Calculated properties

ordered BaZn0.5Hg0.5O2 (P2/m, monoclinic) | LDA (remark: doubtful: it includes the strain energy of another functional's geometry) | heat of formation: -1.98 eV per atom
Li2FeAlO4 (Pmn21, orthorhombic) | rSCAN | heat of formation: -2.45 eV per atom
Ta2Al3Ti2 (R-3m) | r2SCAN | heat of formation: -0.11 eV per atom
VCrFe4 (F-43m, cubic) | PET-OMat-S (machine-learned potential) | heat of formation: 0.05 eV per atom
Cs3PSeS2 (Cc, monoclinic) | r2SCAN | heat of formation: -1.10 eV per atom
Pb3GeSi10 (R3m, rhombohedral) | PBEsol | heat of formation: 0.27 eV per atom
Hf2SnGeO8 (Cmmm) | r2SCAN | heat of formation: -2.85 eV per atom
ScTiPd6 (P4/mmm) | vdW-DF2 (remark: doubtful: it includes the strain energy of another functional's geometry) | heat of formation: -0.63 eV per atom
ZnIn2Se4 (R3m) | r²SCAN+D3(BJ) | heat of formation: -0.68 eV per atom
SrCrO4 (Pnma) | LAK (remark: doubtful: it includes the strain energy of another functional's geometry) | heat of formation: -2.50 eV per atom [expt.: SrCrO4 (monoclinic, P21/c): formation enthalpy = -1435 kJ/mol]
KAl6 (Pm-3m) | PET-OMAD-S (machine-learned potential) | heat of formation: 0.40 eV per atom
Ti3AsO2 (P-3m1) | HSE06 | heat of formation: -1.70 eV per atom
LaCuF4 (P4/mmm, tetragonal) | WC | heat of formation: -2.89 eV per atom
Ba3Sr2PbO6 (C2, monoclinic) | PBEsol | heat of formation: -2.45 eV per atom
HfNb2Ta6C6 (Immm) | AM05 (remark: doubtful: it includes the strain energy of another functional's geometry) | heat of formation: -0.68 eV per atom
ZrSe (P-62m, hexagonal) | MACE-MPA-0 (machine-learned potential) | heat of formation: -0.91 eV per atom
Na2ZnSiSe4 (I-4, tetragonal) | PBEsol | heat of formation: -0.78 eV per atom
FeNiB2 (Imma, orthorhombic) | LDA (remark: doubtful: it includes the strain energy of another functional's geometry) | heat of formation: -0.40 eV per atom
ordered LaSi0.25Ge0.75 (Cm, monoclinic) | r²SCAN+D3(BJ)+SOC (remark: doubtful: it includes the strain energy of another functional's geometry) | heat of formation: -0.91 eV per atom
BiAsS3 (R3m) | r²SCAN+D3(BJ) | heat of formation: -0.26 eV per atom
YTiH6 (Fm-3m) | LDA | heat of formation: -0.14 eV per atom
ordered AlP0.4As0.2Sb0.4 (Imm2, orthorhombic) | r²SCAN+D3(BJ) | heat of formation: -0.43 eV per atom
TaCr2InB4 (Pmmm) | PET-OMat-S (machine-learned potential) | heat of formation: -0.33 eV per atom
Hf2ZrSn2S10 (P-3m1, trigonal) | PET-OMAD-S (machine-learned potential) (remark: doubtful: it includes the strain energy of another functional's geometry) | heat of formation: -1.13 eV per atom